DFT results

## MoIrGeSi (space group Cmmm)
PBEsol results
Debye temperature from elastic constants: 349.3 K

## MAX-phase CGaTa₂, +1.2% biaxial strain in the (0001) plane
r²SCAN+rVV10 results
near-Fermi-level density of states (DOS, window half-width ≈ 0.2 eV): 0.379 states/eV per atom
total energy per atom referenced to zero strain: 3.952 meV/atom
avg. in-plane stress (+ = tension): 3.573 GPa

## intermetallic PtAl₇ (space group P2/m, monoclinic)
EAM (force field) results
remark: without LO-TO splitting
highest phonon wavenumber at q = 0 (without LO–TO splitting): 323 cm⁻¹

## Cd₃ClI₂P (space group Pm, monoclinic)
PBEsol results
heat of formation: -0.58 eV per atom